Calculated properties

At the DFT (PBEsol) level, neutral interstitial P in CuPt-ordered In2PAs in R3m (28-site supercell, all Δμ = 0 relative to the elemental phases) (remark: doubtful) shows a defect formation energy of 2.53 eV.

At the DFT (PBE) level, a neutral Hf-site vacancy (next to 4 I and 4 Si) in tetragonal Hf2Si2PI in P4mm (24-site supercell, all Δμ = 0 relative to the elemental phases) (remark: doubtful: it includes the strain energy of another functional's geometry) shows a defect formation energy of 1.62 eV.

According to DFT (PBE), a neutral O-site vacancy (site 3 of 3) in o-phosphorus pentoxide (42-atom cell, P-rich growth conditions) has a defect formation energy of 1.41 eV.

According to PET-OMat-S (machine-learned potential), a neutral Ni-site vacancy in monoclinic PdNiSi2 in P21/m (32-site supercell, all Δμ = 0 relative to the elemental phases) has a defect formation energy of 1.72 eV.

According to DFT (r2SCAN), a neutral O vacancy (site 1 of 2) in CuAlTi2O6 in R3 (40-atom cell, from the pure elements) has a defect formation energy of 5.35 eV.

At the PET-OMat-S (machine-learned potential) level, neutral antisite As on the P sublattice in orthorhombic InAlPAs in Pmm2 (32-site supercell, all Δμ = 0 relative to the elemental phases) shows a defect formation energy of 0.14 eV.

At the DFT (r2SCAN) level, a neutral W-site vacancy in hexagonal WVS4 in P-6m2 (24-site supercell, all Δμ = 0 relative to the elemental phases) (remark: doubtful: it includes the strain energy of another functional's geometry) shows a defect formation energy of 6.49 eV.

According to PW91, neutral interstitial O in orthorhombic Si7C in Amm2 (32-atom cell, Si-rich growth conditions) (remark: doubtful: it includes the strain energy of another functional's geometry) has a defect formation energy of -2.78 eV.

At the DFT (PBE) level, a neutral Cd-on-Zn antisite (next to 1 S and 3 Se) in CdZnSSe in P3m1 (32-atom cell, from the pure elements) (remark: doubtful) shows a defect formation energy of 0.32 eV.

At the vdW-DF-cx level, a neutral Cu interstitial in SnGe4Si in P3m1 (54-atom cell, from the pure elements) (remark: doubtful: it includes the strain energy of another functional's geometry) shows a defect formation energy of 1.49 eV.

At the PET-OMat-S (machine-learned potential) level, a neutral Na-site vacancy in nitratine (sodium nitrate) in R-3c (40-site supercell, all Δμ = 0 relative to the elemental phases) shows a defect formation energy of 3.95 eV.

At the DFT (PBEsol) level, a neutral P-site vacancy in cubic Al4As3P in P-43m (32-site supercell, all Δμ = 0 relative to the elemental phases) (remark: doubtful) shows a defect formation energy of 4.33 eV.

According to DFT (PBEsol), neutral interstitial Li in trigonal Al2AsP in P3m1 (36-site supercell, all Δμ = 0 relative to the elemental phases) (remark: doubtful: it includes the strain energy of another functional's geometry) has a defect formation energy of 0.34 eV.

According to r²SCAN+D3(BJ)-ATM, a neutral Sr interstitial in BaSrHf2O6 in Cmmm (30-atom cell, from the pure elements) (remark: doubtful: it includes the strain energy of another functional's geometry) has a defect formation energy of 6.58 eV.

According to MACE-MPA-0+D3(BJ) (machine-learned potential), a neutral In-site vacancy in tetragonal lithium indium oxide in P4/nmm (+1.5% biaxial strain in the (001) plane of the ordered structure, 32-atom supercell, referenced to the pure elements) has a defect formation energy of 6.00 eV.

According to DFT (PBEsol), a neutral Sb-site vacancy (site 1 of 2) in rhombohedral Ga2AsSb in R3m (32-site supercell, all Δμ = 0 relative to the elemental phases) has a defect formation energy of 2.31 eV.

According to DFT (PBEsol), a neutral W-site vacancy in tetragonal WMoO6 in P4/n (32-site supercell, all Δμ = 0 relative to the elemental phases) has a defect formation energy of 16.83 eV.

According to SevenNet-l3i5 (machine-learned potential), neutral interstitial O in 2H-tantalum diselenide (24-atom cell, Ta-rich growth conditions) (remark: doubtful: it includes the strain energy of another functional's geometry) has a defect formation energy of -0.59 eV.

At the DFT (LDA) level, neutral antisite Mo on the W sublattice in trigonal WMo3N4 in P-3m1 (32-site supercell, all Δμ = 0 relative to the elemental phases) shows a defect formation energy of -0.55 eV.

At the DFT (PBEsol) level, a neutral Sn vacancy in Mg2SnSiAs4 in C2 (under -3% of biaxial strain in the (110) plane, 32-atom cell, from the pure elements) shows a defect formation energy of 3.39 eV.

At the DFT (LDA) level, a neutral P-site vacancy (next to 3 Cd, 4 Li and 1 Zn) in rhombohedral Li2CdZnP2 in R3m (24-site supercell, all Δμ = 0 relative to the elemental phases) (remark: doubtful: it includes the strain energy of another functional's geometry) shows a defect formation energy of 2.65 eV.

At the r²SCAN+rVV10 level, a neutral N interstitial in Hf7TiC4N4 in Pmm2 (32-atom cell, from the pure elements) (remark: doubtful: it includes the strain energy of another functional's geometry) shows a defect formation energy of 2.84 eV.

According to DFT (PBE), a neutral S-site vacancy in a sheet of Sb2STe2 (35-site supercell, all Δμ = 0 relative to the elemental phases) (remark: doubtful: it includes the strain energy of another functional's geometry) has a defect formation energy of 1.18 eV.

At the DFT (r2SCAN) level, neutral interstitial Li in chalcopyrite lithium indium telluride (32-site supercell, all Δμ = 0 relative to the elemental phases) shows a defect formation energy of -0.17 eV.

According to DFT (PBEsol), a neutral Ge-site vacancy (site 3 of 5) in monoclinic SiGe in Cm (30-atom cell, Si-rich growth conditions) has a defect formation energy of 3.40 eV.

According to DFT (r2SCAN), a neutral Ge-on-Si antisite (site 2 of 2) in GeSi5N8 in I-4 (28-atom cell, from the pure elements) (remark: doubtful: it includes the strain energy of another functional's geometry) has a defect formation energy of 2.47 eV.

At the PBE+D4 level, neutral interstitial Cu in rhombohedral KCu3O2 in R-3m (24-site supercell, all Δμ = 0 relative to the elemental phases) (remark: doubtful: it includes the strain energy of another functional's geometry) shows a defect formation energy of 1.44 eV.

According to DFT (r2SCAN), a neutral As vacancy (site 1 of 2) in Al4PAs2Sb in P3m1 (32-atom cell, from the pure elements) has a defect formation energy of 4.18 eV.

At the optB88-vdW level, neutral interstitial H in trigonal W2SSeTe2 in P3m1 (24-site supercell, all Δμ = 0 relative to the elemental phases) shows a defect formation energy of 0.92 eV.

At the DFT (LDA) level, a neutral Al-site vacancy (5-fold site) in rhombohedral alumina in R3m (35-atom cell, O-rich growth conditions) (remark: doubtful: it includes the strain energy of another functional's geometry) shows a defect formation energy of 3.81 eV.

According to DFT (PBEsol), a neutral P-site vacancy (site 2 of 2) in monoclinic In5P3As2 in Cm (30-site supercell, all Δμ = 0 relative to the elemental phases) has a defect formation energy of 2.42 eV.

According to PET-OMat-S (machine-learned potential), a neutral Cr-site vacancy in cubic manganese thiochromite in Fd-3m (28-site supercell, all Δμ = 0 relative to the elemental phases) has a defect formation energy of 2.73 eV.